DFT results

formula & symmetry & functional & average volume per atom [Å^3/atom] \\
\hline
CoNbPtRu & Pmmm, #47 & DFT-PBEsol & 13.7 \\